DFT results

Within rev-vdW-DF2, BaPd3Ge (Imma) is found to have a density of states within about 0.2 eV of the Fermi level of 0.441 states/eV per atom.
Within r2SCAN meta-GGA, Ga2AlP2As (Pmm2) is found to have a computed band gap of 1.6 eV.
Within r2SCAN meta-GGA, HgZn4S3Se2 (Imm2) is found to have an elastic Debye temperature of 266.2 K.
Within PBEsol+SOC, YFe2C2 (I4/mmm) is found to have a density of states within about 0.2 eV of the Fermi level of 0.515 states/eV per atom.
Within mBEEF, MgZrPd2 (Cmmm) (+1.5% (100) biaxial strain) is found to have a computed band gap of 0.0 eV.
Within optB88-vdW, ZrTiS4 (P2/m) (-3% (100) biaxial strain) is found to have an energy relative to the unstrained cell of 21.12 meV/atom and a mean in-plane stress, positive in tension of -5.553 GPa.
Within SevenNet-0 (machine-learned potential), Zr2InN (P63/mmc) (+1.6% (0001) biaxial strain) is found to have a volume of 18 Å³ per atom.
Within HSE06 hybrid DFT, TaCuAl (Imma) is found to have a density of states within about 0.2 eV of the Fermi level of 0.404 states/eV per atom, a shear modulus (Hill average) of 114.1 GPa, a Young's modulus (Hill average) of 281.3 GPa, a Poisson's ratio (Hill average) of 0.233, a longitudinal speed of sound in a polycrystal of 5.614 km/s and a transverse speed of sound in a polycrystal of 3.313 km/s.
InSiO3 (P-31m) ([1-100] axis strained by -3%, remaining dimensions unchanged) was studied in HSE06 hybrid DFT, where its computed smallest direct gap equals 3.848 eV, its hole mass (harmonic mean over directions) equals 0.943 m_e, its energy relative to the unstrained cell equals 10.68 meV/atom and its uniaxial stress, positive in tension equals -8.295 GPa.
Within DFT-LDA, rubidium oxide (Fm-3m) (same cell size and shape as K2O) is found to have a bulk modulus of 74 GPa.
YbCl2 (Pnnm) (on the lattice of YbBr2) was studied in r2SCAN meta-GGA (remark: 4f levels left out), where its shear modulus (Hill average) equals 13.30 GPa, its Young's modulus (Hill average) equals 31.29 GPa, its Poisson's ratio (Hill average) equals 0.176, its longitudinal speed of sound in a polycrystal equals 2.814 km/s and its transverse speed of sound in a polycrystal equals 1.764 km/s.
FeCuAl (P4/nmm) (spins up-up-down-down) was studied in HSE06 hybrid DFT, where its computed band gap equals 0.0 eV.
Sr3MoO6 (P21/c) (+1% biaxial strain in the (100) plane) was studied in CHGNet 0.3.0 (machine-learned potential), where its energy relative to the unstrained cell equals 1.118 meV/atom and its mean in-plane stress, positive in tension equals 1.192 GPa.
hcp cobalt was studied in EAM (force field), where its energy relative to the Pm-3n structure equals -163.9 meV/atom.
PdPtSe2O6 (P-1) (-3% uniaxial strain along [001]) was studied in rev-vdW-DF2, where its volume equals 15 Å³ per atom.
Within r2SCAN meta-GGA, Ca4Sb2S (I-42d) (+0.5% biaxial strain in the (001) plane) is found to have a volume of 29 Å³ per atom.
Within GGA-PBEsol, nickel disilicide (C2/m) (same cell size and shape as PtSi2) is found to have a density of states within about 0.2 eV of the Fermi level of 0.329 states/eV per atom.
Sr2SH2 (P-3m1) (shear strain of +2.25% between the [1-100] and [0001] directions) was studied in HSE06+BSE, where its binding energy of the lowest direct exciton equals 0.674 eV, its energy of the lowest bright exciton equals 3.318 eV, its onset of strong absorption (10 per μm) equals 3.251 eV, its reflectance at 589 nm equals 15.02 % and its refractive index at 589 nm equals 2.265.
pyrite-type silica (Pa-3) was studied in PET-OMat-S (machine-learned potential), where its longitudinal speed of sound in a polycrystal equals 11.54 km/s, its transverse speed of sound in a polycrystal equals 6.879 km/s and its elastic Debye temperature equals 1156 K. Experimentally, SiO2 (amorphous) has a transverse speed of sound of 3.78 km/s (290 K). Experimentally, SiO2 (quartz, P3121) has a longitudinal speed of sound of 6.06 km/s (isotropic polycrystalline average) and a Debye temperature of 586 K (single crystal).
Pt3Si (C2/m) (-1.5% (001) biaxial strain) was studied in CHGNet 0.3.0 (machine-learned potential), where its energy relative to the unstrained cell equals 2.164 meV/atom and its mean in-plane stress, positive in tension equals -1.367 GPa.
K2NiCl4 (I4/mmm) was studied in HSE06 hybrid DFT, where its computed band gap equals 3.0 eV.
Within BLYP, Cu2Ag6In (Immm) is found to have a density of states within about 0.2 eV of the Fermi level of 0.302 states/eV per atom.
Within MS1, As2Ir2O7 (Fd-3m) is found to have a density of states within about 0.4 eV of the Fermi level of 0.319 states/eV per atom.
Within GGA-PBEsol, Ba2VO3 (C2/m) (on the lattice of Sr2VO3) is found to have a net magnetic moment of 0.0 μB per atom.